Formula	Space group	System	Theory	Remark	Result	experiment
calcium magnesium tungstate	I4/m, no. 87	-	DFT (r2SCAN)	-	density 5.51 g/cm³; cohesive energy 6.07 eV/atom	-
LiLa$_2$AsO$_6$	R-3, no. 148	-	G0W0 with the Bethe-Salpeter equation (from r²SCAN)	estimated for the indirect exciton, with the direct one at 6.82 eV	calculated optical gap by G0W0 and the Bethe-Salpeter equation 6.58 eV	-
manganese(III) hydroxide	P6$_3$, no. 173	-	r²SCAN+rVV10	-	formation energy -1.43 eV/atom	Mn(OH)3 (phase not stated): formation enthalpy = -221 kcal/mol (298 K)
BeSiO$_3$	R-3m, no. 166	-	DFT (r2SCAN)	-	volume 10.6 Å³/atom	-
sodium dichromate	C2/m, no. 12	-	DFT (r2SCAN)	-	density 2.71 g/cm³; energy above competing phases -21 meV/atom; cohesive energy 4.59 eV/atom	Na2Cr2O7 (P-1): density = 2.52 g/cm³ (286 K), cohesive energy = 4730.6 kJ/mol (enthalpy of atomisation at 298.15 K)
Gd2RhPt	Fm-3m	-	DFT (r2SCAN)	-	volume 21.1 Å³/atom	-
LiAu3Bi3	P63/m	-	DFT (r2SCAN)	-	formation energy -0.10 eV/atom	-
Ra$_2$BaWO$_6$	Fm-3m, no. 225	-	DFT (r2SCAN)	-	volume 17.7 Å³/atom	-
KMn$_2$P$_2$	I4/mmm, no. 139	-	DFT (r2SCAN)	-	largest atomic moment 3.45 μB; magnetisation 0.00 T; size of the spin polarisation at Fermi level 0.0 %; lead of parallel spins over the best other order -297 meV per magnetic atom	-
monoclinic KClO3	P21/m	-	DFT (r2SCAN)	-	electronic permittivity by r2SCAN 2.14	-
TiTaRe	I4mm, no. 107	-	DFT (r2SCAN)	-	formation energy -0.34 eV/atom	-
rubidium metatitanate	C2/m, no. 12	ISPIN = 1	r²SCAN+U	-	volume 20.3 Å³/atom	-
zirconium thallium carbide MAX phase	-	-	DFT (r2SCAN)	-	magnetic moment 0.00 μB/atom	-
CrMo$_3$N$_4$	Pm, no. 6	-	DFT (r2SCAN)	-	volume 9.7 Å³/atom	-
LiScPtCd	F-43m	-	DFT (r2SCAN)	-	formation energy -0.68 eV/atom	-
TiFe$_6$Al$_6$	P6/mmm, no. 191	-	DFT (r2SCAN)	-	largest atomic moment 2.19 μB; magnetisation 0.78 T; size of the spin polarisation at Fermi level 16 %; lead of parallel spins over the best other order 14 meV per magnetic atom	-